Simulation summary

Within DFT-r2SCAN, a random alloy of Zn0.875Ni0.125O (space group P63mc) is found to have a net spin magnetic moment per atom of 0.00 μB/atom.
Within DFT-HSE06, a tantalum vacancy (V_{Ta}) in trirutile-type magnesium tantalate (remark: further charges may be stable) is found to have a (0/+) CTL above the VBM of 0.64 eV and a (0/+) CTL below the CBM of 3.77 eV.
Within DFT-r2SCAN, K2OsO2(OH)4 (space group I4/mmm) is found to have an unsigned quadrupole coupling constant (QCC) of Os of 527 MHz and a highest NQR transition frequency for Os of 264 MHz.
Within DFT-r2SCAN, a ZrCr2 contact on F-terminated diamond (110) is found to have an interface energy of -4.77 J/m².